Within anisotropic Eliashberg theory in r2SCAN, Nb3Mo3Al2 in R32 is found to have a superconducting transition temperature from anisotropic Eliashberg theory in r2SCAN, including any correction for spin-orbit coupling of 12.3 K. Within anisotropic Eliashberg theory in r2SCAN, Ti8C5 in R-3m is found to have a superconducting transition temperature from anisotropic Eliashberg theory in r2SCAN, including any correction for spin-orbit coupling of 0.0 K. LiMg6Rh2 in P42/mnm was studied in anisotropic Eliashberg theory in r2SCAN, where its superconducting transition temperature from anisotropic Eliashberg theory in r2SCAN, including any correction for spin-orbit coupling equals 0.0 K. YZr4N4 in I4/m was studied in anisotropic Eliashberg theory in r2SCAN, where its superconducting transition temperature from anisotropic Eliashberg theory in r2SCAN, including any correction for spin-orbit coupling equals 5.8 K. Within anisotropic Eliashberg theory in r2SCAN, Ni5Al2Ge in Cmmm (spin-orbit: if heavy) is found to have a superconducting transition temperature from anisotropic Eliashberg theory in r2SCAN, including any correction for spin-orbit coupling of 0.0 K. Within anisotropic Eliashberg theory in r2SCAN, MgPd2In3 in P-4m2 (spin-orbit: if heavy) is found to have a superconducting transition temperature from anisotropic Eliashberg theory in r2SCAN, including any correction for spin-orbit coupling of 0.0 K. Within anisotropic Eliashberg theory in r2SCAN, Sc2InS in P63/mmc (spin-orbit: if heavy) is found to have a superconducting transition temperature from anisotropic Eliashberg theory in r2SCAN, including any correction for spin-orbit coupling of 0.2 K. Sc8InS4 in I4/m was studied in anisotropic Eliashberg theory in r2SCAN, where its superconducting transition temperature from anisotropic Eliashberg theory in r2SCAN, including any correction for spin-orbit coupling equals 0.0 K. Within anisotropic Eliashberg theory in r2SCAN, Sc4P3Se in Cmmm is found to have a superconducting transition temperature from anisotropic Eliashberg theory in r2SCAN, including any correction for spin-orbit coupling of 0.0 K. Ga2Se in P-3m1 was studied in anisotropic Eliashberg theory in r2SCAN, where its superconducting transition temperature from anisotropic Eliashberg theory in r2SCAN, including any correction for spin-orbit coupling equals 3.8 K. Within anisotropic Eliashberg theory in r2SCAN, V8Ru in I4/mmm is found to have a superconducting transition temperature from anisotropic Eliashberg theory in r2SCAN, including any correction for spin-orbit coupling of 11.9 K. MoZn3 in Pm-3m was studied in anisotropic Eliashberg theory in r2SCAN, where its superconducting transition temperature from anisotropic Eliashberg theory in r2SCAN, including any correction for spin-orbit coupling equals 0.0 K. Within anisotropic Eliashberg theory in r2SCAN, r-TiAl2 is found to have a superconducting transition temperature from anisotropic Eliashberg theory in r2SCAN, including any correction for spin-orbit coupling of 0.0 K. Within anisotropic Eliashberg theory in r2SCAN, Ti4NbGe3 in P-31m (spin-orbit: if heavy) is found to have a superconducting transition temperature from anisotropic Eliashberg theory in r2SCAN, including any correction for spin-orbit coupling of 0.4 K. Within anisotropic Eliashberg theory in r2SCAN, Y2Mg3Zn3 in R3m is found to have a superconducting transition temperature from anisotropic Eliashberg theory in r2SCAN, including any correction for spin-orbit coupling of 0.0 K. Within anisotropic Eliashberg theory in r2SCAN, B2 YCd is found to have a superconducting transition temperature from anisotropic Eliashberg theory in r2SCAN, including any correction for spin-orbit coupling of 0.1 K. Within anisotropic Eliashberg theory in r2SCAN, CaAg2Ge2 in I4/mmm is found to have a superconducting transition temperature from anisotropic Eliashberg theory in r2SCAN, including any correction for spin-orbit coupling of 0.0 K. Within anisotropic Eliashberg theory in r2SCAN, SrMg2Zn3 in Cmmm (spin-orbit: if heavy) is found to have a superconducting transition temperature from anisotropic Eliashberg theory in r2SCAN, including any correction for spin-orbit coupling of 0.0 K. beta-SrSi2 in I41/amd was studied in anisotropic Eliashberg theory in r2SCAN, where its superconducting transition temperature from anisotropic Eliashberg theory in r2SCAN, including any correction for spin-orbit coupling equals 0.3 K. Within anisotropic Eliashberg theory in r2SCAN, Y8C3OS4 in R-3m is found to have a superconducting transition temperature from anisotropic Eliashberg theory in r2SCAN, including any correction for spin-orbit coupling of 0.0 K. Within anisotropic Eliashberg theory in r2SCAN, Sr2Pd3As3 in Immm is found to have a superconducting transition temperature from anisotropic Eliashberg theory in r2SCAN, including any correction for spin-orbit coupling of 0.5 K. Within anisotropic Eliashberg theory in r2SCAN, ZrNbB4 in P6/mmm is found to have a superconducting transition temperature from anisotropic Eliashberg theory in r2SCAN, including any correction for spin-orbit coupling of 0.4 K. Within anisotropic Eliashberg theory in r2SCAN, ZrNbC2 in C2/m (spin-orbit: if heavy) is found to have a superconducting transition temperature from anisotropic Eliashberg theory in r2SCAN, including any correction for spin-orbit coupling of 5.8 K. ScZr3O in Pm-3m was studied in anisotropic Eliashberg theory in r2SCAN, where its superconducting transition temperature from anisotropic Eliashberg theory in r2SCAN, including any correction for spin-orbit coupling equals 8.1 K. Within anisotropic Eliashberg theory in r2SCAN, PdAsSe in P213 is found to have a superconducting transition temperature from anisotropic Eliashberg theory in r2SCAN, including any correction for spin-orbit coupling of 1.6 K. Within anisotropic Eliashberg theory in r2SCAN, SrCu4Si3 in P4/mmm (spin-orbit: if heavy) is found to have a superconducting transition temperature from anisotropic Eliashberg theory in r2SCAN, including any correction for spin-orbit coupling of 0.2 K. V3AlC2 in P63/mmc was studied in anisotropic Eliashberg theory in r2SCAN, where its superconducting transition temperature from anisotropic Eliashberg theory in r2SCAN, including any correction for spin-orbit coupling equals 0.0 K. In3AsSe2 in I4/mmm (spin-orbit: if heavy) was studied in anisotropic Eliashberg theory in r2SCAN, where its superconducting transition temperature from anisotropic Eliashberg theory in r2SCAN, including any correction for spin-orbit coupling equals 1.9 K. Within anisotropic Eliashberg theory in r2SCAN, Ti2Al3 in P4/m is found to have a superconducting transition temperature from anisotropic Eliashberg theory in r2SCAN, including any correction for spin-orbit coupling of 0.0 K. Within anisotropic Eliashberg theory in r2SCAN, Sr2Ag5Zn5 in Pmmm is found to have a superconducting transition temperature from anisotropic Eliashberg theory in r2SCAN, including any correction for spin-orbit coupling of 0.9 K. La2Ni2Cd3 in Cmmm was studied in anisotropic Eliashberg theory in r2SCAN, where its superconducting transition temperature from anisotropic Eliashberg theory in r2SCAN, including any correction for spin-orbit coupling equals 2.2 K. Within anisotropic Eliashberg theory in r2SCAN, Ti2AlGe3 in Amm2 is found to have a superconducting transition temperature from anisotropic Eliashberg theory in r2SCAN, including any correction for spin-orbit coupling of 0.0 K.